Rb2Pt in Fm-3m | DFT-r2SCAN | G: 6 GPa | Young's modulus: 17 GPa
Sr3AgHBrF3 in Imm2 | DFT-r2SCAN | compression modulus: 29 GPa
orthorhombic InZnLiAsP in Pmm2, no. 25 | DD-r2SCANH with spin-orbit coupling | theoretical band gap: 1.24 eV
Li13Ni6Ge5O21F3 in Cm | DFT-r2SCAN | compression modulus: 130 GPa